α-gallium nitride, substitutional Mo impurity at the Ga site, charge +1, spin 1, about C3v symmetry, nucleus: N with 3 Ga at 1.98 Å and 1 Mo at 2.02 Å, 2.02 Å from the atom with the most spin
functional: DD-PBE0 on HSE06 geometries
a_iso(¹⁴N): -2.47 MHz
¹⁴N anisotropic hyperfine constant b (A∥ = a + 2b): -1.04 MHz
¹⁴N NQCC: -0.23 MHz
local spin population from Voronoi analysis: 0.074 electrons

a-InZnO (In:Zn = 5:1), In atom (bonded to 5 O; 3.33 Å from the defect) at an O vacancy holding two H (charge +2; as one H on metal and a hydroxyl; the missing O was bonded to 3 In; nearest metals In at 1.9 Å, In at 2.2 Å, In at 2.7 Å, In at 3.1 Å and In at 3.3 Å)
functional: r²SCAN
remark: not checked against measurements; a learned potential made the glass; without the cell's charged background, about 0.2 eV higher per unit of positive charge; with the core hole its sign may differ
initial-state ΔBE(In 1s) vs. the In mean in the defect-free film: -0.20 eV
initial-state In 1s core-level binding energy shift relative to the same atom in the defect-free structure: 0.02 eV